DFT results

When O(N) in WN2 (tungsten dinitride) (space group Fd-3m, no. 227) (on 1 of 16 sublattice sites) is calculated with DFT (PBE), the unit-cell parameter a is 8.581 angstrom, the average distance from the dopant site to its 2 nearest neighbors is 1.894 angstrom and the change in cell volume per atom is 0.184 %.
We ran DFT (PBEsol) on Zn substituting for Ag (site 1 of 2) in ε-Ag3Sn (space group Pmmn) (8.33% Zn) and found that its unit-cell parameter a is 4.753 angstrom, its unit-cell edge length b is 5.903 angstrom, its unit cell dimension c is 5.157 angstrom, its average distance from the dopant site to its 12 nearest neighbors is 2.938 angstrom and its change in cell volume per atom is -0.422 %.
We ran DFT (PBEsol) on Cu2GaInO4 (space group P-3m1) and found that its unit-cell parameter a is 3.138 angstrom and its unit cell dimension c is 11.54 angstrom.
We ran DFT (PBEsol) on Hf3Si8TaTi4 (space group Pm, no. 6) and found that its unit-cell parameter a is 5.074 angstrom, its unit-cell edge length b is 3.664 angstrom and its unit cell dimension c is 13.46 angstrom.
When CsCl-type CdSr is calculated with DFT (PBE), the unit-cell parameter a is 4.074 angstrom, the calculated density is 4.911 g cm⁻³, the average nearest-neighbor distance is 3.528 angstrom and the mean Sr–neighbor distance (8 nearest neighbors) is 3.528 angstrom. In experiments on it, a = 4.011 Å (CsCl type).
When Fe substituting for Pt in PtSeTe (space group P3m1) (1 in 9) is calculated with DFT (PBE) (remark: doubtful), the unit-cell parameter a is 3.925 angstrom, the unit cell dimension c is 5.233 angstrom, the average distance from the dopant site to its 6 nearest neighbors is 2.497 angstrom and the change in cell volume per atom is -1.544 %.
When Hg(In) in AsInNi6 (space group P4/mmm, no. 123) (on 1 of 4 sublattice sites) is calculated with DFT (PBEsol), the unit-cell parameter a is 3.618 angstrom, the unit cell dimension c is 7.194 angstrom, the average distance from the dopant site to its 12 nearest neighbors is 2.622 angstrom and the change in cell volume per atom is 0.264 %.
We ran DFT (PBEsol) on galena (PbS) (space group Fm-3m) and found that its unit-cell parameter a is 5.894 angstrom, its calculated density is 7.763 g cm⁻³, its average nearest-neighbor distance is 2.947 angstrom and its minimum atomic pair distance r_min is 2.947 angstrom. As measured, PbS (Fm-3m) has a = 5.936 Å (halite, 298 K) and a density of 7.5 g/cm³ (cubic).